Computed values

Calculations on a neutral selenium vacancy defect (VSe) in Cd2Zn2S3Se [P3m1, #156] (supercell of 32 atoms) with PBEsol yield a mean outward shift of the defect site's first shell of neighbours of -0.234 Å and a largest shift of a host atom of 0.733 Å.
Experimentally, ZnO (P63mc) has an ionisation energy of 7.92 eV. With PBE0@PBE, we obtain for the (100) surface of body-centered tetragonal ZnO (film 8.3 angstroms in thickness) an ionization energy of 7.46 eV.
With PBEsol, we obtain for neutral germanium on the silicon site (GeSi) (site 4 of 6) in Si2CGe [Cm, #8] (vs. pure elements, 36 atoms/cell) a formation energy of 0.27 eV.
Calculations on the (11-20) surface of In3Ga2PAs4 [R3m, #160] (film 6.3 angstroms in thickness) with vdW-DF yield an ionization energy of 5.05 eV.
Calculations on ordered Hg0.125Zn0.875Se [Pm, #6] with PBE yield a formation energy of -0.63 eV/atom.
With MACE-MPA-0 (machine-learned potential), we obtain for a tin dopant on an indium site (SnIn) in InAlS3 [R3c, #161] (site fraction 1/6) a substitution energy of 0.69 eV.
Calculations on a two-dimensional crystal of SnGeS2Se2 [Pm, #6] (2L) with PBE+D3(BJ) yield a cleavage energy of 0.37 J/m2.
Calculations on InTaS2Se2 [P21/c, #14] with PET-OMAD-S (machine-learned potential) yield a formation energy of -0.52 eV/atom.
With vdW-DF-C09, we obtain for the (001) surface of osbornite (TiN) (film 10.5 angstroms in thickness) (remark: doubtful: it includes the strain energy of another functional's geometry) a surface energy of 1.83 J/m2.
With r²SCAN, we obtain for neutral hydrogen in an interstitial position (H_i) in ordered W0.875Mo0.125 [C2/m, #12] (supercell of 32 atoms) a largest shift of a host atom of 0.066 Å.
With RPBE, we obtain for an aluminum dopant on a gallium site (AlGa) (site 2 of 2) in ZrGa3 [I4/mmm, #139] (with 16.7% aluminum) a density of states within about 0.4 eV of the Fermi level of 0.326 states/eV per atom.
With PBE+D3, we obtain for InGaAl4P6 [C222, #21] (remark: doubtful) a mean electron effective mass of 0.36 m_e.
With PBEsol, we obtain for a two-dimensional crystal of ordered Mg0.5Cd0.5Cl2 a lattice constant a of 3.706 Å, a lattice constant b of 6.456 Å, a mean distance to the nearest neighbour of 2.529 Å, a height between the outermost atoms of 2.853 Å and a mean distance from Cl to its 3 nearest neighbours of 2.567 Å.
With r²SCAN, we obtain for the (11-20) surface of InAlO3 [R3m] (8.2 Å film) (remark: doubtful: it includes the strain energy of another functional's geometry) a surface energy of 1.49 J/m2.
When HGaO2 (α, orthorhombic, Pnma) is measured, the optical gap is 5.27 eV (direct allowed, sol-gel film on quartz annealed at 300 C, UV-VIS absorption). Calculations on the (010) surface of α-HGaO2 [Pnma] (6.0 Å film) with PBE yield a computed band gap of 3.03 eV.
Calculations on ordered Ta0.6Nb0.4C [Immm, #71] with PBE yield a density of states within about 0.2 eV of the Fermi level of 0.330 states/eV per atom.